Computed values

With r²SCAN+rVV10, we obtain for Na3CdIn3Cl8 (R-3m) an avg. Bader charge (Na) of 0.88 e, an avg. Bader charge (Cd) of 1.21 e, an avg. Bader charge (In) of 0.78 e and an avg. Bader charge (Cl) of -0.78 e.